Simulation summary

Within rev-vdW-DF2, cyclo[C(CHCH2)CHCHCHCHCH] adsorbed on Ru(0001) precovered with 2.0 CN per nm² (surface cell area 1.02 nm²) is found to have a total net Bader charge summed over the adsorbate atoms of -0.47 e, a work-function difference between the surface with and without the adsorbate of -1.17 eV and a largest harmonic frequency of the adsorbed species of 3071 1/cm.